Computed values

r2SCAN predicts that Sc4Ir2Cu (R-3m) has a density of states at the Fermi level with spin-orbit coupling of 0.60 per eV per atom and a cohesive energy including spin-orbit coupling of 5.45 eV atom⁻¹.
r2SCAN gives AgAu5Sb (P4/mmm) a density of states at the Fermi level with spin-orbit coupling of 0.40 per eV per atom.